protonolysis reaction RhCl(PF3)2(g) + CH3OH(g) → Rh(CH3O)(PF3)2(g) + HCl(g)
functional: ωB97X-D3(BJ)
change in entropy from reactants to products at 298 K and 1 bar: -31.8 J/(mol K)
change in zero-point energy on reaction: -14.2 kJ/mol

amorphous In-Ga-Zn oxide (In:Ga:Zn = 2:1:1), Zn atom (with a share of the trapped electrons; neighbours O at 1.94 and 2.07 Å; H at 1.77 Å; nearest metal In at 2.56 Å; 1.47 Å from the defect) at an O vacancy holding one H (charge -1; as H on metal; the missing O was bonded to 2 In and 2 Zn; nearest metals Zn at 1.5 Å, Zn at 2.1 Å, In at 2.5 Å, In at 2.5 Å and In at 2.9 Å)
functional: LAK on r²SCAN geometries
remark: such values missed their lab check; a learned potential made the glass; it may ionize in a larger cell; metals trap two of the electrons, and in HSE06 such forms are almost never as stable as charge +1; includes a lasting rearrangement of the glass
⁶⁷Zn quadrupole coupling constant (C_Q): -22.1 MHz
ηQ: 0.31

rutile TiO2 with 2 Sc for Ti and 1 O vacancy in 16 formula units, lowest arrangement found, stress-free, space group P1, the ideal rutile cell's axes a ≤ b
functional: LDA
remark: not checked against measurements; the rutile cell can't hold a distortion that may lower it; undoped rutile TiO2 comes out much too soft; includes local shifts around the defects
average polar shift of Ti in the a direction: 0.028 Å
average Ti polar off-centering along b: 0.029 Å
mean Ti polar displacement along the c axis: 0.005 Å

MgO in Fm-3m, N on O's site
functional: DD-RSH-CAM
nearest-neighbor N-O distance (charge state +3): 1.26 Å
off-centre displacement of the N atom at charge +3: 1.05 Å
nearest-neighbor N-Mg distance (charge state +1): 2.22 Å
off-centre displacement of the N atom at charge +1: 0.00 Å
nearest-neighbor N-Mg distance (charge state 0): 2.14 Å
off-centre displacement of the N atom at charge 0: 0.00 Å

Si(111), with one H on each top Si atom, then modified (added H: 1.7 per nm²), recoil ejection of SiH from the surface, 9.896 eV center-of-mass recoil of SiH along the outward normal, with its Si atom 1.50 Å below the highest atom and 3 Si-Si bonds to the substrate, cell area 1.15 nm², T = 0 K, one trajectory
functional: r²SCAN molecular dynamics
potential energy change at 6.73 fs: 0.79 eV
potential energy change at 13.92 fs: 2.71 eV
potential energy change at 22.43 fs: 4.98 eV
potential energy change at 33.52 fs: 7.14 eV
potential energy change at 47.79 fs: 7.71 eV
potential energy change at 70.28 fs: 8.47 eV

cubic yttrium sesquioxide in Ia-3, O interstitial, charge +1, spin 1/2, about C1 symmetry, nucleus: Y with 6 O at 2.16 to 2.32 Å, 2.29 Å from the atom with the most spin
functional: DD-PBE0 on HSE06 geometries
remark: the isotropic part lacks core polarization
⁸⁹Y isotropic hyperfine coupling constant: 4.11 MHz
⁸⁹Y uniaxial hyperfine constant (A∥ − a_iso)/2: 0.12 MHz

reduced-density amorphous InGaZnO4 (ρ = 5.53 g cm⁻³), Zn atom (neighbours O at 1.89, 2.16, 2.19 and 2.29 Å; H at 1.63 Å; nearest metal In at 2.92 Å; 1.63 Å from the defect) at interstitial H (charge -1; as H on metal; nearest metals Zn at 1.6 Å, In at 2.0 Å, Zn at 3.2 Å, Zn at 3.3 Å and In at 3.7 Å)
functional: LAK on r²SCAN geometries
remark: such values missed their lab check; a learned potential made the glass; usually not the lowest form at this charge
⁶⁷Zn quadrupole coupling constant (C_Q): -25.7 MHz
ηQ: 0.76

indium-doped 4H-SiC (P6_3mc) containing 3.0×10²¹ cm⁻³ of substitutional In_Si (6.25% of that sublattice), neutral dopants periodically arranged on hexagonal sites (4 C neighbors, symmetry 3m), undoped lattice constants from r2SCAN, SOC omitted
functional: r2SCAN
remark: not checked against measurements; another form is close in energy, and other methods may prefer it; its carriers are neither clearly free nor bound; the valence band edge is ill-defined
theoretical mean in-gap impurity-band position ⟨EIB⟩ − E_VBM (minority spin): 0.33 eV
theoretical onset of the impurity band in the gap (minority spin, VBM set to zero): -0.28 eV
theoretical upper edge of the minority-spin impurity band in the gap, measured from the valence band maximum: 0.74 eV
percentage occupancy of the spin-down (minority) impurity band in the gap: 39 %
fraction of the minority-spin in-gap impurity band localized on In: 21 %
weight on the first coordination shell of In of the minority-spin impurity band (IB) within the bandgap: 53 %

In-Ga-Zn oxide (amorphous, 3:1:2 metal atomic ratio), O atom (neighbours Zn at 1.97 Å (which has 4 O), Zn at 2.02 Å (5 O), In at 2.13 Å (3 O), Ga at 2.13 Å (5 O); 3.03 Å from the defect) at an O vacancy (charge +1; the missing O was bonded to 1 In, 2 Ga and 1 Zn; nearest metals In at 1.8 Å, Ga at 2.1 Å, Zn at 2.1 Å, Ga at 2.2 Å and In at 3.8 Å)
functional: r2SCAN
remark: a learned potential made the glass; it may ionize in a larger cell; this form is never the stable one in HSE06
l = 0 component of the spin population in the atom's PAW augmentation sphere: 0.005 electrons
p contribution to the atom's net spin in its projector augmented-wave (PAW) sphere: 0.049 electrons

gas-phase reaction BMe2(iPr) → BHMe2 + propene
functional: ωB97M-V//PBE0-D3(BJ)
remark: this method missed its lab check
HTS − H_reactants at 298 K, single step: 135.2 kJ/mol
Gibbs free energy of activation at 298 K and 1 bar (one step): 143 kJ/mol
Gibbs free energy of activation at 500 K and 1 bar (one step): 147 kJ/mol
Gibbs free energy of activation at 700 K and 1 bar (one step): 152 kJ/mol

antipolar Pbca phase of ZrO2 with Al substituted on 6.25% of the cation sites and 1.56% of the O sites vacant for charge compensation, +1% biaxial strain relative to the polar phase's (111) plane, lowest-energy orientation for this phase, one Zr30Al2O63 SQS cell
functional: PBEsol
remark: not checked against measurements
energy difference from the polar Pca2_1 film, E − E_film(Pca2_1): 20.3 meV per formula unit

Pca2_1 ZrO2 (110) slab in vacuum (8 cation layers), polar axis: c, surface substitution: one O by 2 F, substitutions per face: 3, cell area: 37 Å²
functional: one-shot HSE06 on r²SCAN+rVV10 orbitals and geometries
remark: this method missed its lab check; it may have no barrier to the lower form; only metastable; the k-mesh can miss a band edge
ionisation energy from the bulk band edge (face with the higher vacuum level): 10.38 eV
ionization energy (IE) from the bulk VBM to the lower of the two faces' vacuum levels: 10.26 eV